{"formula": "clean Co(0001) surface", "case": "reaction [C4H10O3P]* + Ru(tmm)(CO)3 → [C4H10O3P]Ru(tmm)(CO)2* + CO (Ru(tmm)(CO)3 = tricarbonyl(trimethylenemethane)ruthenium) at a full inhibitor layer of butylphosphonic acid (bound by BuPO3H2 → PC4H10O3* + ½ H2; 5.4 per nm²), less one molecule per cell,, 1.47 nm² surface unit cell", "xc": "optB88-vdW//r2SCAN+rVV10", "remark": "not checked against measurements; a spectator ligand has slipped on or left its metal; other bonds change too", "adsorbed-product state energy with respect to the isolated reactants [eV]": 0.81}
{"formula": "amorphous HfO₂ with 6.7 OH per 100 Å² of surface", "case": "reaction Hf(NMe2)4 → HfC8H24N4(H)* (in which the surface's O-H bond parts, with what it took from the surface in brackets; Hf(NMe2)4 = tetrakis(dimethylamido)hafnium) at a full inhibitor layer of 1,2-ethanedithiol (bound by ethanedithiol + OH* → C2H5S2* + H2O; 3.3 per nm²), less one molecule per cell,, at a gas pressure of 10 Pa, in a 1.19 nm² simulation cell", "xc": "transition-state theory on rev-vdW-DF2//r2SCAN+rVV10", "remark": "not checked against measurements; from a constrained structure, not a true saddle; one patch of a glass that a learned potential made; the product can fall back, so it assumes a further step that takes 1 s; with estimated vibrations", "lg(r_net / s⁻¹) per site, competing pathways excluded, T = 150 °C": -3.8, "lg(r_net / s⁻¹) per site, competing pathways excluded, T = 250 °C": -7.1, "lg(r_net / s⁻¹) per site, competing pathways excluded, T = 350 °C": -9.3}
{"formula": "Cu(100)-c(2×2)-Cl (fourfold hollow sites)", "case": "reaction Ru(tmm)(CO)3 → C7H5O3Ru* + H* (by C-H scission, on the surface's metal atoms; Ru(tmm)(CO)3 = tricarbonyl(trimethylenemethane)ruthenium), 1.01 nm² surface unit cell", "xc": "r2SCAN+rVV10", "remark": "this method missed its lab check on barriers; a higher saddle may lie on the way", "reaction barrier from the adsorbed state [eV]": 2.82, "ΔE‡ relative to the separated reactants [eV]": 2.35}
{"formula": "silicon (100)-(2×1) surface in which every dimer carries one NH₂ group and one hydrogen atom (NH₂ always on the same side of the row)", "case": "reaction N-H* + RuCp2 → N-Ru(C5H5)* + CpH (RuCp2 = bis(cyclopentadienyl)ruthenium), 1.18 nm² surface unit cell", "xc": "rev-vdW-DF2//r2SCAN+rVV10", "remark": "r2SCAN+rVV10 missed its lab check on barriers; a higher saddle may lie on the way", "reaction barrier from the adsorbed state [eV]": 2.19, "ΔE‡ relative to the separated reactants [eV]": 1.57}
{"formula": "bare Ru(0001)", "case": "inhibitor layer of octylphosphonic acid (bound by OctPO3H2 → PC8H18O3* + ½ H2), 1.57 nm² cell", "xc": "optB88-vdW//r2SCAN+rVV10", "remark": "r2SCAN+rVV10 missed its lab check on layers' densities and losses", "reaction energy per added molecule from 0 to 0.6 per nm² [eV]": -2.45}
{"formula": "bare (100) face of TiN", "case": "reaction Mo(CO)6 → Mo(CO)5* + CO* at a full inhibitor layer of butanal (bound by butanal → C4H7O* + ½ H2; 5.6 per nm²), 1.78 nm² surface unit cell", "xc": "r2SCAN+rVV10", "remark": "not checked against measurements; from a constrained structure, not a true saddle", "ΔE‡ relative to the separated reactants [eV]": 1.50, "reaction barrier from the adsorbed state [eV]": 2.06, "ETS(inhibited) − ETS(uninhibited), each at its best site [eV]": 2.59}
{"formula": "clean W(110) surface", "case": "reaction HfCl4 → HfCl3* + Cl* at a full inhibitor layer of (dimethylamino)dimethyl(3,3,3-trifluoropropyl)silane (bound by SiMe2(C2H4CF3)(NMe2) → SiC6H13NF3* + CH3*; 1.3 per nm²), less one molecule per cell,, 1.48 nm² surface unit cell", "xc": "optB88-vdW//r2SCAN+rVV10", "remark": "not checked against measurements", "ΔE‡ relative to the separated reactants [eV]": -2.40, "reaction barrier from the adsorbed state [eV]": 0.23, "ETS(inhibited) − ETS(uninhibited), each at its best site [eV]": 0.05, "adsorbed-product state energy with respect to the isolated reactants [eV]": -2.67}
{"formula": "Mo native oxide, modeled as a-MoO₃ with 4.1 OH/nm²", "case": "reaction O-H* + Ru(EtCp)2 → O-Ru(EtCp)* + EtCpH (Ru(EtCp)2 = bis(ethylcyclopentadienyl)ruthenium) at a full inhibitor layer of bis(dimethylamino)dimethylsilane (bound by SiMe2(NMe2)2 + H* → SiC4H12N* + C2H7N; 2.0 per nm²), less one molecule per cell,, at a gas pressure of 10 Pa, in a 1.46 nm² simulation cell", "xc": "transition-state theory on r2SCAN+rVV10", "remark": "not checked against measurements; from a constrained structure, not a true saddle; one patch of a glass that a learned potential made; the adsorbed precursor is ionized, so this holds only at about one per cell; with estimated vibrations", "log10 of the attempt frequency for reaction from the adsorbed state in s⁻¹ at 250 °C": 13.2, "decadic logarithm of the rate coefficient in s⁻¹ for reaction out of the adsorbed state at 250 °C": -5.1}
{"formula": "amorphous Al₂O₃ with 7.2 OH per 100 Å² of surface", "case": "reaction [C6H5FN]* + MoCl5 → Cl* + [C6H5FN]MoCl4 at a full inhibitor layer of FC6H4NH2 (bound by FC6H4NH2 + OH* → C6H5NF* + H2O; 3.6 per nm²), at a gas pressure of 10 Pa, in a 1.11 nm² simulation cell", "xc": "transition-state theory on optB88-vdW//r2SCAN+rVV10", "remark": "not checked against measurements; from a constrained structure, not a true saddle; one patch of a glass that a learned potential made; the constraint may raise the top; the slab has a lower form; with estimated vibrations", "log10 of the reaction probability per surface collision at 400 °C": -11.0}
{"formula": "SiO₂ (amorphous, dried, strained exposed Si, 1.4 free OH/nm²)", "case": "reaction [C2H6N]* + Ru(EtCp)2 → EtCp* + [C2H6N]Ru(EtCp) (Ru(EtCp)2 = bis(ethylcyclopentadienyl)ruthenium) at a full inhibitor layer of (dimethylamino)trimethylsilane (bound by SiMe3(NMe2) → SiC3H9* + C2H6N*; 0.7 per nm²), 1.45 nm² surface unit cell", "xc": "HSE06-D3(BJ)//r2SCAN+rVV10", "remark": "not checked against measurements; one patch of a glass that a learned potential made; the slab has a lower form", "adsorbed-product state energy with respect to the isolated reactants [eV]": 2.16, "reaction energy to the fully separated products, referenced to the separated reactants [eV]": 3.13}
{"formula": "clean Rh(111) surface", "case": "bis(ethylcyclopentadienyl)ruthenium adsorbed, 0.99 nm² surface unit cell", "xc": "optB88-vdW//r2SCAN+rVV10", "remark": "not checked against measurements; crowded by its periodic images; its electronic state is in doubt; r2SCAN+rVV10's magnetism here may be an artefact; the adsorbed molecule has a nearly broken bond", "energy of molecular adsorption, with negative values meaning bound [eV]": -2.27}
{"formula": "distorted bare cubic TaN(100) surface", "case": "bis(acetylacetonato)dioxomolybdenum adsorbed, 1.54 nm² surface unit cell", "xc": "r2SCAN+rVV10", "remark": "not checked against measurements; a structure isn't fully relaxed; crowded by its periodic images; the adsorbed molecule has a nearly broken bond; the ideal slab's distortion is peculiar to this cell", "energy of molecular adsorption, with negative values meaning bound [eV]": -8.20}
{"formula": "amorphous Si₃N₄ with surface densities of 4.3 NH₂ and 4.3 NH per nm²", "case": "reaction Si(NCO)4 → SiC4N4O4* (in which the surface's Si-N bond parts), 1.16 nm² surface unit cell", "xc": "optB88-vdW//r2SCAN+rVV10", "remark": "r2SCAN+rVV10 missed its lab check on barriers; its edge-sharing tetrahedra may be unusually reactive; one patch of a glass that a learned potential made; the reference surface relaxed to a lower form; the slab has a lower form; the surface rearranged as it relaxed", "ΔE‡ relative to the separated reactants [eV]": -0.30}
{"formula": "clean Mo(110) surface", "case": "diethylzinc adsorbed on a full inhibitor layer of butanethiol (bound by BuSH → C4H9S* + ½ H2; 5.9 per nm²), at a gas pressure of 10 Pa, in a 1.54 nm² simulation cell", "xc": "transition-state theory on optB88-vdW//r2SCAN+rVV10", "remark": "not checked against measurements; with estimated vibrations", "log10 θeq of the intact molecule at 250 °C, neglecting reactions": -8.7}
{"formula": "2×1 reconstruction of the Si₀.₅Ge₀.₅ (100) surface terminated with one hydrogen per dimerized atom", "case": "reaction Si-H* + SiH3Cl → Si-SiH3* + HCl, 1.22 nm² surface unit cell", "xc": "r2SCAN+rVV10", "remark": "one random arrangement of the alloy", "dTS(H–Cl) of the bond formed in the reaction [Å]": 2.03, "Si-Si separation at the saddle point (bond formed in the reaction) [Å]": 2.64, "Si–H separation at the saddle point for the bond that breaks [Å]": 1.70, "Si–Cl separation at the saddle point for the bond that breaks [Å]": 3.03, "lower bound on the magnitude of the imaginary vibrational frequency at the transition state [cm^-1]": 324}
{"formula": "wurtzite CoO(0001) with 5.7 bridging OH per nm² (a model of native cobalt oxide)", "case": "reaction O-H* + MoO2Cl2 → O-MoO2Cl* + HCl at a full inhibitor layer of butylphosphonic acid (bound by BuPO3H2 → PC4H10O3* + H*; 2.8 per nm²), at a gas pressure of 10 Pa, in a 1.40 nm² simulation cell", "xc": "transition-state theory on optB88-vdW//r2SCAN+rVV10", "remark": "not checked against measurements; an unconfirmed saddle; its electronic state is in doubt; other bonds change too; this method nearly closes the oxide's gap; with estimated vibrations", "lg(r_net / s⁻¹) per site, competing pathways excluded, T = 250 °C": 2.6, "lg(r_net / s⁻¹) per site, competing pathways excluded, T = 400 °C": 1.6, "lg(r_net / s⁻¹) per site, competing pathways excluded, T = 550 °C": 1.0}